First-principles data

formula  space group  case  functional  result
Zr3Ni3Ge2Si  P-62m  -  r²SCAN+rVV10  atomic volume 15.2 Å3/atom
ordered In0.8Al0.2Sb0.8As0.2  I-4m2  -  MACE-MPA-0 (machine-learned potential)  lowest q = 0 optical phonon frequency ν_opt (minus sign if imaginary) 37.92 cm-1
W2Co3PtNi2  Pmm2  -0.75% [001] uniaxial strain  PET-OMat-S (machine-learned potential)  atomic volume 12.4 Å3/atom
NbPtCu4  F-43m  ε_biax = +3.6% in the (001) plane  MS2  calculated bandgap 0.00 eV
Sr4Zr3O10  I4/mmm  +1% [100] uniaxial strain  rigid-ion Morse (force field)  E_strain 1.492 meV/atom; stress along the uniaxial loading direction (positive for tension) 3.134 GPa
Mg2BeZn2Te5  I-4m2  -  HSE06  calculated bandgap 2.74 eV
Au5AgP  P4/mmm  -  PBEsol  E_f 0.06 eV/atom
CoTi3Cu4  P4mm  -  r2SCAN  optical reflectance for 589 nm light 61.15 %; RI at 589 nm 2.673; optical extinction coefficient at a wavelength of 589 nm 3.745; RI at 193 nm 1.026; optical extinction coefficient at a wavelength of 193 nm 1.927